Formula & Symmetry & Case & Functional & Result \\
\hline
trigonal CGe$_{2}$Si$_{5}$ & P3m1, trigonal & shear strain of +2.25% between the [11$\bar{2}$0] and [1$\bar{1}$00] directions & DFT-HSE06 & strain-induced change in total energy 1.858 meV/atom; shear stress 1.514 GPa \\
orthorhombic BeZn$_{4}$Se$_{3}$Te$_{2}$ & Imm2, orthorhombic & uniaxially strained by -1.5% along [010], zero transverse strain & r2SCAN+SOC & strain-induced change in total energy 1.867 meV/atom; longitudinal stress in uniaxial tension (+) or compression (−) -1.697 GPa \\
GaAl3As4 & P-43m & -3% biaxial strain in the (001) plane & DFT-PBEsol & strain-induced change in total energy 15.00 meV/atom; average in-plane stress (σ$_{xx}$ + σ$_{yy}$)/2 (tensile > 0) -3.600 GPa \\
tetragonal Ga$_{2}$MoWO$_{8}$F$_{2}$ & P$\bar{4}$m2, tetragonal & under uniaxial strain of +0.8% in the [100] direction & DFT-PBEsol & strain-induced change in total energy 0.468 meV/atom; longitudinal stress in uniaxial tension (+) or compression (−) 1.431 GPa \\
BaSiO3 & R-3m & -4.5% uniaxial strain along [1-100], other dimensions held & DFT-PBEsol & strain-induced change in total energy 22.54 meV/atom; longitudinal stress in uniaxial tension (+) or compression (−) -14.54 GPa \\
w-aluminum nitride & - & shear strain of +3% between the [1$\bar{1}$00] and [11$\bar{2}$0] directions & PBEsol+D3(BJ) & strain-induced change in total energy 3.398 meV/atom; shear stress 3.486 GPa \\
tetragonal MgZnO$_{2}$ & P$\bar{4}$m2, tetragonal & under uniaxial strain of +1% in the [001] direction & rigid-ion Morse (force field) & strain-induced change in total energy 0.145 meV/atom; longitudinal stress in uniaxial tension (+) or compression (−) 0.402 GPa \\
tetragonal GaAl$_{2}$P$_{2}$Sb & I$\bar{4}$m2, tetragonal & +3% (001) biaxial strain & DFT-PBEsol & strain-induced change in total energy 13.14 meV/atom; average in-plane stress (σ$_{xx}$ + σ$_{yy}$)/2 (tensile > 0) 2.978 GPa \\